crystal & system & theory & remark & energy of the activated complex relative to the reactant in the gas phase [eV] \\
\hline
the reaction SiHBr3* → SiBr3* + H* on Mo(321) & - & optB88-vdW//rev-vdW-DF2 & the same calculation in rev-vdW-DF2 missed its lab check; it probably has a faster way to split; only an estimate, as no saddle converged; a reactant or product has no intact minimum & -1.10 \\
reaction Ru(cymene)(chd)* → Ru(cyclo[CH2CHCHCHCHCH])(cymene)* + H* on Ru(10-11) & chd: 1,3-cyclohexadiene, cymene: p-cymene & RPBE//rev-vdW-DF2 & a lower path, on which other bonds change too, may exist & 1.08 \\